C4Nb3Ta (Cmmm); r²SCAN; colour CIELAB (L*) 72; colour CIELAB (a*) 3; colour CIELAB (b*) 15; colour CIELAB (C*) 15
La2Al3Ge4 (Cmce); r²SCAN; colour CIELAB (L*) 82; colour CIELAB (a*) 1; colour CIELAB (b*) -1; colour CIELAB (C*) 2
C2Sb2Ti3Zr (P3m1); r²SCAN; colour CIELAB (L*) 77; colour CIELAB (a*) 4; colour CIELAB (b*) 11; colour CIELAB (C*) 11
CaLa3Rh2Si6 (P6/mmm); r²SCAN; colour CIELAB (L*) 74; colour CIELAB (a*) -4; colour CIELAB (b*) 3; colour CIELAB (C*) 5
Ag9Au2Sn (P4/mmm); r²SCAN; colour CIELAB (L*) 93; colour CIELAB (a*) -2; colour CIELAB (b*) 7; colour CIELAB (C*) 7
La3Co2In3 (C2/m); r²SCAN; colour CIELAB (L*) 78; colour CIELAB (a*) 1; colour CIELAB (b*) 1; colour CIELAB (C*) 1
In2SrZn2 (I4/mmm); r²SCAN; colour CIELAB (L*) 81; colour CIELAB (a*) 0.00; colour CIELAB (b*) 2; colour CIELAB (C*) 2
Rh2YZr (P4/mmm); r²SCAN; colour CIELAB (L*) 71; colour CIELAB (a*) 4; colour CIELAB (b*) 6; colour CIELAB (C*) 7
Pd8Sb2Zn (C2/m); r²SCAN; colour CIELAB (L*) 80; colour CIELAB (a*) -1; colour CIELAB (b*) 5; colour CIELAB (C*) 5
Ca6Bi2ON (Fm-3m); r²SCAN; colour CIELAB (L*) 55; colour CIELAB (a*) -3; colour CIELAB (b*) -14; colour CIELAB (C*) 15
AgGa3Mg (P2_1/m); r²SCAN; colour CIELAB (L*) 89; colour CIELAB (a*) 0.00; colour CIELAB (b*) -2; colour CIELAB (C*) 2
LaSb2Sn (C222_1); r²SCAN+rVV10; colour CIELAB (L*) 79; colour CIELAB (a*) -1; colour CIELAB (b*) 2; colour CIELAB (C*) 2
CaIn2SrZn2 (P-3m1); r²SCAN; colour CIELAB (L*) 83; colour CIELAB (a*) -2; colour CIELAB (b*) 15; colour CIELAB (C*) 15
BLaRh3Sn (Cmcm); r²SCAN; colour CIELAB (L*) 75; colour CIELAB (a*) 1; colour CIELAB (b*) 2; colour CIELAB (C*) 3
InIrO8Sc2 (Cmmm); r²SCAN; colour CIELAB (L*) 67; colour CIELAB (a*) -2; colour CIELAB (b*) 17; colour CIELAB (C*) 17
GaHf4Sb (P4/mcc); r²SCAN; colour CIELAB (L*) 74; colour CIELAB (a*) 1; colour CIELAB (b*) 0.00; colour CIELAB (C*) 1
B6MgTa2 (P6/mmm); r²SCAN; colour CIELAB (L*) 79; colour CIELAB (a*) 0.00; colour CIELAB (b*) 3; colour CIELAB (C*) 3
N5Sc4Zr (Immm); r²SCAN; colour CIELAB (L*) 46; colour CIELAB (a*) -7; colour CIELAB (b*) -20; colour CIELAB (C*) 21
AuTh2 (I4/mcm); r²SCAN; colour CIELAB (L*) 89; colour CIELAB (a*) 0.00; colour CIELAB (b*) 2; colour CIELAB (C*) 2
Bi3Sb (Pmm2); r²SCAN+rVV10; colour CIELAB (L*) 92; colour CIELAB (a*) -1; colour CIELAB (b*) -1; colour CIELAB (C*) 1
As2Cl3La4 (P-3m1); r²SCAN+rVV10; colour CIELAB (L*) 43; colour CIELAB (a*) -6; colour CIELAB (b*) -15; colour CIELAB (C*) 17
BaBi2Pt (Cmmm); r²SCAN+rVV10; colour CIELAB (L*) 74; colour CIELAB (a*) 1; colour CIELAB (b*) 5; colour CIELAB (C*) 5
P6ScY5 (C2/m); r²SCAN; colour CIELAB (L*) 67; colour CIELAB (a*) 1; colour CIELAB (b*) 1; colour CIELAB (C*) 1
Pt4Si3Y2Zn (P-4m2); r²SCAN; colour CIELAB (L*) 73; colour CIELAB (a*) 5; colour CIELAB (b*) 9; colour CIELAB (C*) 10
La3N2 (R-3m); r²SCAN+rVV10; colour CIELAB (L*) 58; colour CIELAB (a*) 9; colour CIELAB (b*) 5; colour CIELAB (C*) 11
Ca2NiZn (Amm2); r²SCAN; colour CIELAB (L*) 81; colour CIELAB (a*) 0.00; colour CIELAB (b*) 3; colour CIELAB (C*) 3
CaHg2 (P6/mmm); r²SCAN; colour CIELAB (L*) 83; colour CIELAB (a*) 8; colour CIELAB (b*) 9; colour CIELAB (C*) 12
O7Pt2Sr2 (Fd-3m); r²SCAN; colour CIELAB (L*) 53; colour CIELAB (a*) 1; colour CIELAB (b*) -16; colour CIELAB (C*) 16
Nb3Te (Pm-3n); r²SCAN; colour CIELAB (L*) 83; colour CIELAB (a*) -2; colour CIELAB (b*) 5; colour CIELAB (C*) 5
Pt14RhSb (Cmmm); r²SCAN; colour CIELAB (L*) 88; colour CIELAB (a*) 1; colour CIELAB (b*) 5; colour CIELAB (C*) 5
Ca3In2Zn4 (C2/m); r²SCAN; colour CIELAB (L*) 83; colour CIELAB (a*) 0.00; colour CIELAB (b*) 10; colour CIELAB (C*) 10
LaMg2Sr (Fm-3m); r²SCAN; colour CIELAB (L*) 82; colour CIELAB (a*) -7; colour CIELAB (b*) 17; colour CIELAB (C*) 18